* Mg3VO4 in P2/c: DFT-HSE06 lowest ω_opt(Γ) (< 0 if imaginary) 219.8 cm⁻¹
* Zn5NiO6 in C2/m, +4.5% [100]/[010] shear strain: PBEsol+DMFT largest long-lived d-shell local moment in the paramagnetic state 1.886 μB, maximum equal-time d-shell moment 1.915 μB
* InGa2BSb4 in R3m: DFT-r2SCAN (remark: without LO-TO splitting) top zone-centre optical mode 526 cm⁻¹
* Pb2Ge3SeTe4 in Imm2: DFT-r2SCAN density 6.639 g/cm^3, average nearest-neighbour interatomic distance 2.878 angstrom, length of lattice vector a 4.246 angstrom, lattice parameter b 6.141 angstrom, c-axis lattice parameter 23.44 angstrom, mean bond length between the Pb site and its 6 nearest neighbours 3.199 angstrom